| formula | symmetry | system | method | remark | result |
|---|---|---|---|---|---|
| Pb1 Pd2 Pr2 | #127 | - | DFT-r2SCAN | - | formation energy per atom -0.85 eV/atom |
| Ga2 Sc1 Y1 | #38 | - | DFT-r2SCAN | - | Js 0.052 T; P(EF) 32 % |
| Pd9 Pt2 Zn1 | #123 | - | DFT-r2SCAN | - | K0 192 GPa |
| C₁₁H₁₆BrN | #4 | - | r2SCAN+rVV10 | - | absolute value of the nuclear quadrupole coupling constant of bromine 46.2 MHz; frequency of the uppermost Br NQR line 23.3 MHz |
| La4 N5 Ta1 | #79 | - | DFT-HSE06 | - | bandgap calculated with spin–orbit coupling (SOC) 0.00 eV |
| Mg2In | Immm | - | DFT-r2SCAN | - | imaginary dielectric function ε2 (interband only) at 0.5 eV 55; imaginary dielectric function ε2 (interband only) at 0.75 eV 40; imaginary dielectric function ε2 (interband only) at 1 eV 60; imaginary dielectric function ε2 (interband only) at 1.25 eV 33; imaginary dielectric function ε2 (interband only) at 1.5 eV 38; imaginary dielectric function ε2 (interband only) at 2 eV 24 |
| Al2 La2 Mg1 | #127 | - | DFT-r2SCAN | - | C_abs/V of a small sphere in water (400–700 nm) 19 μm²/μm³; C_abs/V of a small sphere in water (700–1350 nm) 5.8 μm²/μm³ |
| La3CuZn3 | Imm2 | - | DFT-r2SCAN | - | average Bader charge of La 1.14 e; average Bader charge of Cu -0.81 e; average Bader charge of Zn -0.87 e |
| Ca3Ir2Zn3 | Cmcm | 193Ir Mössbauer spectrum | DFT-r2SCAN | - | δIS (Ir, rel. to Ir metal) 1.22 mm/s |
| Mg30 Ni1 O32 Zn1 | #123 | - | r2SCAN+U | - | volume 9.3 Å^3/atom |
| Mn1 Po4 Si1 Tl2 | #121 | - | r2SCAN+rVV10 | - | energy separation to the next valence band of the same spin 0.22 eV |
| Fe1 N3 Np1 Rb1 | #2 | - | DFT-r2SCAN | - | CBM effective mass 3.50 m0 |
| MgNb4VO12 | P1 | - | r2SCAN+U shifted to the HSE06 gap | - | calculated optical absorption onset relative to Eg 0.05 eV; direct optical absorption onset E_onset at 10 μm⁻¹ 1.81 eV; absorption coefficient at 589 nm from direct transitions 13 per μm; ideal solar cell efficiency for a 0.5 μm thick absorber with direct absorption only 28.0 % |
| NaNdCu2F8 | I422 | - | r2SCAN shifted to the HSE06 gap | 4f levels left out | direct optical absorption onset E_onset at 1 μm⁻¹ 5.66 eV; calculated optical absorption onset relative to Eg 0.08 eV; direct optical absorption onset E_onset at 10 μm⁻¹ 5.88 eV; absorption coefficient at 589 nm from direct transitions 0.00 per μm; ideal solar cell efficiency for a 0.5 μm thick absorber with direct absorption only 0.0 % |
| Bi1 O6 Pt1 Sc1 | #102 | - | DFT-r2SCAN | - | NN Pt–O separation 1.99 Å; NN Sc–O separation 2.08 Å; NN Bi–O separation 2.12 Å |
| Ba2Pd5Sn3 | Ibam | - | DFT-r2SCAN | - | N(EF) with SOC 0.49 per eV per atom |
| ZnSiTeO6 | P-31c | - | DFT-r2SCAN | - | effective mass of holes in the a–b plane 14 m0; hole effective mass along [001] 2.0 m0 |
| Bi1 Na3 O4 | #13 | - | DFT-r2SCAN | - | average Bader volume of Na 8.1 Å^3; average Bader volume of Bi 13.2 Å^3; average Bader volume of O 16.5 Å^3 |
| C₇H₁₆N₂O₄S | #2 | - | DFT-HSE06 | - | calculated Eg (direct) 6.12 eV; bandgap calculated with spin–orbit coupling (SOC) 6.03 eV |
| Ga1 Mn5 Ru6 | #65 | - | DFT-r2SCAN | - | principal EFG component Vzz at the Ga site -0.21 ×10²¹ V/m²; (Vxx − Vyy)/Vzz at the Ga site 0.31; absolute value of the nuclear quadrupole coupling constant of gallium 0.868 MHz; frequency of the uppermost Ga NQR line 0.441 MHz |
| LiNbRuSn | F-43m | - | DFT-r2SCAN | - | m*_DOS (electrons) 0.85 m0; effective density of states for electrons at T = 300 K 2e+19 cm^-3; CB1–CB2 separation 0.94 eV; mh 0.64 m0; hole density-of-states effective mass 2.6 m0; effective density of states in the valence band at 300 K 1.1e+20 cm^-3 |
| Cu4 Ti1 | #62 | - | DFT-r2SCAN | metallic, and in good metals electrons carry most of the heat | ratio of bulk to shear moduli (K/G) 2.80; longitudinal wave velocity 5.39 km/s; transverse sound velocity 2.65 km/s; average acoustic velocity 2.98 km/s; ΘD 384 K; κL,min 1.1 W/mK |
| Ag1 Cu2 Ga2 Sc1 | #164 | - | DFT-r2SCAN | - | bare plasma frequency ωpl 5.40 eV; rms band velocity at the Fermi level 6.27 ×10⁵ m/s; product of electrical resistivity ρ and carrier mean free path λ 11.4 ×10⁻¹⁶ Ω m²; lowest plasma frequency ωp 5.21 eV; max. plasma freq. 5.76 eV; ρλ product along the best axis 11.2 ×10⁻¹⁶ Ω m² |
| Y2O2(CN2) | P-3m1 | - | GW (G0W0@r2SCAN) | - | calculated Eg (direct) 5.95 eV; Z factor at the valence band edge 0.79; quasiparticle renormalization factor Z at the CBM 0.85; bandgap calculated with spin–orbit coupling (SOC) 5.92 eV; calculated lowest direct bandgap including spin-orbit interaction 5.94 eV |
| Mo1 Sb1 Sn1 | #70 | - | DFT-r2SCAN | - | n(Sb 5s) per atom summed over filled states 1.6; band center ε_5s − EF of occupied Sb states -10.01 eV; n(Sb 5p) per atom summed over filled states 3.2; band center ε_5p − EF of occupied Sb states -3.80 eV |
| Br6 Ge1 K2 Pb1 | #146 | - | r2SCAN shifted to the HSE06 gap+SOC | - | ordinary refractive index at 589 nm 2.48; refractive index along the c axis at 589 nm 2.43 |
| Fe1 Ni1 Rh2 | #119 | - | DFT-r2SCAN | - | L* 87; a* coordinate in CIELAB color space 0.00; b* coordinate in CIELAB colour space 2; C* 2 |
| SrP3N6H | P21/c | - | DFT-r2SCAN | - | average Bader charge of Sr 1.64 e; average Bader charge of P 3.65 e; average Bader charge of N -2.18 e; average Bader charge of H 0.47 e |
| C₆H₁₅N₃OP₂ | #147 | - | r2SCAN+rVV10 shifted to the HSE06 gap | - | direct optical absorption onset E_onset at 1 μm⁻¹ 5.58 eV; calculated optical absorption onset relative to Eg 0.05 eV; direct optical absorption onset E_onset at 10 μm⁻¹ 5.78 eV; absorption coefficient at 589 nm from direct transitions 0.00 per μm; ideal solar cell efficiency for a 0.5 μm thick absorber with direct absorption only 0.0 % |
| Ba4 O10 Sn3 | #64 | - | DFT-r2SCAN | - | formation energy per atom -2.45 eV/atom |
| C₅H₅NO₄S | #19 | - | r2SCAN+rVV10 | - | n(C 2p) per atom summed over filled states 2.7; VBM-referenced center of mass of the occupied C 2p partial DOS -4.84 eV; n(H 1s) per atom summed over filled states 0.6; VBM-referenced center of mass of the occupied H 1s partial DOS -6.35 eV; n(O 2p) per atom summed over filled states 4.8; VBM-referenced center of mass of the occupied O 2p partial DOS -2.77 eV |
| Fe5Co3 | Cmmm | - | DFT-r2SCAN | - | K0 203 GPa |